[hybrid DFT (HSE06)] Na3MoH8 [I-42m]: calculated direct band gap = 3.15 eV
[hybrid DFT (HSE06)] orthorhombic Cu2P8Se3I2 [Pbcm, orthorhombic]: calculated direct band gap = 2.22 eV, calculated electronic band gap E_g with SOC included = 2.03 eV, calculated minimum vertical band gap in the presence of SOC = 2.03 eV